Formula  Symmetry  Case  Method  Remark  Result
CrRh3  Pm-3m  ε_biax = +2% in the (001) plane, all other strains zero  LDA  -  net magnetic moment μ 0.3 μB per atom
Ga4Al3P4As3  Imm2  -  TASK  -  me* 0.39 m0
Cr3HfCN3  P4/mmm  -  PET-OMat-S (machine-learned potential)  -  compression modulus 218 GPa
AgNCO  P21/m  -  r2SCAN+D3(BJ)  doubtful  mh* (harmonic average over directions) 1.574 m0
MnFe5CoNi  Immm  -  LDA  -  net magnetic moment μ 2.0 μB per atom
B5PBi2Sb2  I-4m2  -  HSE06  doubtful: it includes the strain energy of another functional's geometry  formation enthalpy 0.5 eV/atom
ordered EuS0.5Te0.5  P4/mmm  uniaxial [100] strain of +2%  SevenNet-l3i5 (machine-learned potential)  -  elastic strain energy 1.881 meV/atom; σ_uniaxial (tensile > 0) 0.976 GPa
BaLiPt  P4/nmm  -  SOGGA  doubtful  D(E) averaged from about 0.2 eV below to about 0.2 eV above EF 0.474 states/eV per atom
MnCo7  Im-3m  -  PET-OMat-S (machine-learned potential)  -  volume 11 A^3/atom
In2Al2PAs3  Cmm2  +1.5% biaxial strain in the (001) plane  HSE06  -  theoretical band gap 1.6 eV
Bi2S3  Pccn  +2.4% equibiaxial strain in (001)  PBEsol  doubtful  mh* (harmonic average over directions) 0.733 m0
Ru3Pd3Al5Sn  Cmm2  +0.5% equibiaxial strain in (001)  PBEsol  -  D(E) averaged from about 0.4 eV below to about 0.4 eV above EF 0.251 states/eV per atom; elastic strain energy 0.696 meV/atom; average in-plane stress (σxx + σyy)/2 (tensile > 0) 1.623 GPa